Formula	System	Functional	Remark	IAO atomic charge of silicon in the electronic ground state [e]
SiO$_{2}$ on the polar planes of SiC (4H polytype)	Si atom (bonded to 1 N at 1.67 Å and 3 C at 1.89 to 1.90 Å; bonded to the added N; 5.7 Å into the 4H-SiC from the interface at the Si face (0001) of 4H-SiC) at a C vacancy with 3 N in place of 3 Si beside it (charge -3; 3.8 Å into the 4H-SiC from the interface at the Si face (0001) of 4H-SiC) in a stack	HSE	one small model of the interface; includes a wider rearrangement of the stack; atoms move off their sites	1.18
HfO$_{2}$/SiO$_{2}$ gate stack on Si(110)	Si atom (bonded to 1 O at 1.96 Å and 3 Si at 2.33 to 2.44 Å; 0.0 Å from the defect's centre; 0.5 Å into the Si from the Si/SiO2 interface at the channel's upper face) at a Si dangling bond (backed by three Si, a centre of the Pb family) (charge +1; 0.5 Å into the Si from the Si/SiO2 interface at the channel's upper face) in a stack	HSE	one small model of the interface	0.32
SiO$_{2}$ on (001) silicon (model 3)	Si atom (bonded to 1 F at 1.58 Å and 3 O at 1.60 to 1.62 Å; bonded to the added F; 3.6 Å into the amorphous SiO2 from the interface) at a Si dangling bond (backed by three O) with added F (charge 0; 3.9 Å into the amorphous SiO2 from the interface) in a stack	HSE	one small model of the interface	1.92
SiO$_{2}$/Si$_{0.75}$Ge$_{0.25}$(110) stack with the Si$_{0.75}$Ge$_{0.25}$ coherently strained to silicon	Si atom (bonded to 3 Si at 2.33 to 2.37 Å; 2.3 Å from the defect's centre; 2.6 Å into the Si0.75Ge0.25 from the interface) at a Si vacancy (charge -2; 4.5 Å into the Si0.75Ge0.25 from the interface) in a stack	HSE	one small model of the interface	-0.32